Computed values

crystal  symmetry  theory  remark  result
Zr6AgSn  Pm-3  GGA-PBEsol  without LO-TO splitting  highest zone-center phonon 250 cm-1
NbInF3  Pm-3m, #221  r²SCAN  -  density of states within about 0.2 eV of the Fermi level 1.332 states/eV per atom